| Formula | Symmetry | Method | Result |
|---|---|---|---|
| CaGd2Po4 | P2/m | r²SCAN+rVV10 | average QTAIM atomic volume of Ca 15.1 Å³; average QTAIM atomic volume of Gd 19.7 Å³; average QTAIM atomic volume of Po 50.9 Å³ |
| C5H5N5O | P21/c | r²SCAN+rVV10 | average QTAIM atomic volume of C 7.5 Å³; average QTAIM atomic volume of H 3.8 Å³; average QTAIM atomic volume of O 17.3 Å³; average QTAIM atomic volume of N 14.1 Å³ |